{"formula": "La₃Pd", "sg": "Cmcm, no. 63", "xc": "r²SCAN", "5d-projected electron count per La site in the occupied bands": 2.2, "mean energy of the filled lanthanum 5d states measured from the Fermi level [eV]": -1.17, "4f-projected electron count per La site in the occupied bands": 0.1, "mean energy of the filled lanthanum 4f states measured from the Fermi level [eV]": -1.23, "4d-projected electron count per Pd site in the occupied bands": 9.2, "mean energy of the filled palladium 4d states measured from the Fermi level [eV]": -3.45}
{"formula": "sodium lutetium germanate", "sg": "Pnma, no. 62", "xc": "r²SCAN", "4p-projected electron count per Ge site in the occupied bands": 1.0, "normalized first moment of the occupied Ge 4p projected density of states about the VBM [eV]": -3.52, "2p-projected electron count per O site in the occupied bands": 5.0, "normalized first moment of the occupied O 2p projected density of states about the VBM [eV]": -1.84}
{"formula": "NaPbPdO₄", "sg": "C2/c, no. 15", "xc": "r²SCAN", "6s-projected electron count per Pb site in the occupied bands": 1.1, "normalized first moment of the occupied Pb 6s projected density of states about the VBM [eV]": -7.91, "6p-projected electron count per Pb site in the occupied bands": 0.9, "normalized first moment of the occupied Pb 6p projected density of states about the VBM [eV]": -4.64, "4d-projected electron count per Pd site in the occupied bands": 8.2, "normalized first moment of the occupied Pd 4d projected density of states about the VBM [eV]": -3.34}
{"formula": "Fr₃H₂Br", "sg": "P3̄m1, no. 164", "xc": "r²SCAN+rVV10", "1s-projected electron count per H site in the occupied bands": 1.6, "normalized first moment of the occupied H 1s projected density of states about the VBM [eV]": -0.41, "4p-projected electron count per Br site in the occupied bands": 5.8, "normalized first moment of the occupied Br 4p projected density of states about the VBM [eV]": -2.20}